Simulation summary

Formula	Space group	Case	Theory	Debye temperature derived from elastic moduli [K]
ZnTi2Ge	I4/mmm	-	GGA-PBEsol	443.9
ordered Sn0.5Ge0.125Si0.375	Pmm2	-	PET-OMat-S (machine-learned potential)	281.6
Ag2CuAl	P4mm	-	GGA-PBEsol	282.3
MgTiIrZn	F-43m	-	GGA-PBEsol	319.2
ordered In0.5Ga0.5As0.25Sb0.75	Pmm2	-	SG4	219.2
wurtzite MgS	P63mc	started as wurtzite	PET-OMAD-S (machine-learned potential)	323.9
MoFeCoSi	F-43m	-	BEEF-vdW	444.1
Zr2Si3	Fdd2	-	GGA-PBEsol	448.4
KNaSn2Br6	R3	-	GGA-PBEsol	107.0
MgPdO3	P6322	-	GGA-PBEsol	457.8
Ti2SiC	P4/mmm	-	GGA-PBEsol	614.0
PbSi4C5	I-4	-	r2SCAN meta-GGA	796.4